DFT-r2SCAN run on Cl5Rb2STa (No. 107), neutral Ta vacancy (VTa), 36-atom supercell, elemental reference states finished: formation enthalpy = 7.36 eV
DFT-r2SCAN run on AgAuPd2Sn4 (No. 164) finished: a-axis length = 4.191 Å, unit-cell edge length c = 11.26 Å